At the level of a mean-field microkinetic model on RPBE//rev-vdW-DF2 (worse than guessing on published processes), thermal Ir ALD on Ir(211) with [Ir(hfac)(CO)₂] as precursor and SiH₄ as co-reactant (doses: 10 Pa for 2 s then 100 Pa for 10 s, with 5 s purges, hfac: hexafluoroacetylacetonate) (remark: this model missed its lab check; every site acts as a step edge in the model; the precursor already loosens a ligand as it lands; the model has no sink for the precursor's carbon, so any that stays limits growth; no growth of Ir, with solid Ir3Si4 favoured; that may be false, as this functional puts deposition too far uphill) shows a net Ir atom uptake per ALD cycle at 100 °C of 0.00 atoms/nm², a net Ir atom uptake per ALD cycle at 200 °C of 0.00 atoms/nm², a net Ir atom uptake per ALD cycle at 300 °C of 0.00 atoms/nm² and a net Ir atom uptake per ALD cycle at 400 °C of 0.00 atoms/nm².